bare Co(0001) surface, Cl atom (bonded to 3 Co of the surface) of the adsorbed product of the step TiCl4 → TiCl3* + Cl*, surface coverage 1.19 nm⁻² by r²SCAN+rVV10 (remark: the product may have lower forms) → smallest r(Cl–Co) to a substrate atom 2.32 Å, longest Cl–Co bond length to the surface 2.36 Å, Δz above the uppermost heavy atom of the adsorbate-free surface 1.9 Å